Si(OEt)4 adsorbed on TiN(111), with a full layer of O in the places of the next N, coverage 0.68 per nm², intact; vdW-DF2 (remark: an idealized termination; a bond of the surface opens); shortest O_ads–Ti_surf bond distance 2.19 Å